DFT results

Within PBEsol, cubic K3Bi (Fm-3m) (on the lattice of K3Sb) is found to have a nearest-neighbor distance averaged over all atoms of 3.637 angstrom and an average distance from the Bi site to its 8 nearest neighbors of 3.637 angstrom. Within Tersoff (force field), wurtzite Si0.5Ge0.5 (-2.4% biaxial strain parallel to (0001)) is found to have a total energy per atom referenced to zero strain of 16.00 meV atom⁻¹ and a ⟨σ∥⟩ (tension positive) of -5.176 GPa. ZrGa2Al (Fm-3m) (on the lattice of ZrCu2Al) was studied in AM05, where its density of states within about 0.2 eV of the Fermi energy equals 0.852 states/eV per atom and its mean Fermi speed equals 4.658 10⁵ m/s. L11 PtCu (R-3m) (+3% biaxial strain in the (0001) plane, other dimensions held) was studied in r2SCAN (remark: without LO-TO splitting), where its highest optical phonon frequency at Γ equals 217 cm^-1. Within HSE06@PBE, ordered Ga0.5Al0.5N (R3m) (+1% [1-100] uniaxial strain) is found to have a calculated VBM–CBM gap of 3.93 eV. ordered CdS0.5Te0.5 (P-4m2) was studied in rev-vdW-DF2, where its calculated VBM–CBM gap equals 0.36 eV. CrB-type CaSi (Cmcm) was studied in PBEsol, where its electron-phonon coupling constant λ equals 0.258 and its electronic mean free path at T = 300 K equals 8.567 nm. Within PBEsol, Nb2W2CN (P4mm) is found to have an electrical resistivity at 300 K of 22.4 μΩ cm. Within PBEsol, zinc-blende AlAs (F-43m) (+0.5% uniaxial strain along [001]) is found to have a harmonic mean of the directional hole effective masses of 0.228 m_e, an arithmetic mean of the Voigt and Reuss shear moduli of 39.57 GPa, a modulus of elasticity (Hill average) of 100.3 GPa, a total energy per atom referenced to zero strain of 0.125 meV atom⁻¹ and a σ_uniaxial (tensile > 0) of 0.364 GPa. In experiments on unstrained AlAs (F-43m), the shear modulus is 44 GPa and the Young's modulus is 116 GPa. the tantalum titanium niobium nitride TaTiNbN3 (I4mm) was studied in r2SCAN, where its ρ0λ along c equals 7.885 10⁻¹⁶ Ω m². HfTaVC2 (R3m) (on the lattice of TiTaVC2) was studied in PBE, where its density of states within about 0.2 eV of the Fermi energy equals 0.365 states/eV per atom. alpha-titanium was studied in PBEsol, where its bulk modulus K equals 119 GPa. Measurements on Ti (P63/mmc) find a bulk modulus of 105.1 GPa (isothermal).